Simulation summary

HSE predicts that O_i in a melt-quenched a-InGaZnO4 model, dT/dt = -270 K/ps during the quench (site geometry at q = 0: peroxide, O(1)–Zn 1.94, 1.98 Å, O(2)–Zn 1.93 Å, O(2)–In 2.15 Å) (remark: a learned potential made the glass; not checked against measurements, and a related check on crystals missed; a single hole may be bound too weakly; one site in one model) has a transition level below conduction band (0/-1) of 0.66 eV, a transition level below conduction band (-1/-2) of 0.74 eV, a transition level above valence band (0/-1) of 1.71 eV and a transition level above valence band (-1/-2) of 1.63 eV.